revPBE run on B4SbAs2P (space group P-42m, No. 111) (remark: doubtful) finished: electron effective mass = 0.31 m₀
PBE+D3(BJ) run on TaNb2VO10 (space group Pm, No. 6), ε_[100] = -1.5%, uniaxial finished: calculated direct gap E_g,dir = 2.101 eV
DFT-PBE run on Nb2CSi (space group Pmmn) finished: volume per atom = 14.2 Å³ per atom
PBE+D3(BJ) run on Sn3S2Se4 (space group R3, No. 146), P = 0.5 GPa (remark: doubtful) finished: static k value = 20.2